At the r2SCAN level, a freestanding 0.65 nm (111) film of Al₂Sc in Fd3̄m (slab of 5 atomic layers cleaved to leave Al 1.64 Å above the underlying Sc plane on each face) shows an optimized spacing between layers 1 and 2, counted from the top surface of 1.432 Å, an optimized spacing between layers 2 and 3, counted from the top surface of 0.726 Å and an optimized spacing between layers 3 and 4, counted from the top surface of 0.726 Å.
At the r2SCAN level, a freestanding 0.87 nm (111) film of titanium disilicide (TiSi₂) in Fddd (a < b < c setting, 14 atomic layers, Si-terminated on both faces with the cut 0.28 Å above the next Si layer, ordered H adlayer of 4.4 atoms/nm² on the top face) shows an optimized spacing between layers 1 and 2, counted from the top surface of 0.366 Å, an optimized spacing between layers 2 and 3, counted from the top surface of 1.074 Å and an optimized spacing between layers 3 and 4, counted from the top surface of 0.085 Å.